First-principles data

DFT (PBEsol) gives a two-dimensional structure of Sb₂STe₂ an a of 4.114 Å, a length of lattice vector b of 7.125 Å, a mean nearest-neighbor separation of 2.876 Å, a height difference Δz between the highest and lowest atoms of 7.090 Å and a mean separation ⟨d⟩ between sulfur and its 3 closest neighbors of 2.685 Å.
rev-vdW-DF2 gives a (1 0 0) slab of tetragonal AlSb (aluminum antimonide) in #119 (16.3 Å thick film) (remark: doubtful: it includes the strain energy of another functional's geometry) a surface energy γ of 0.61 J m-2.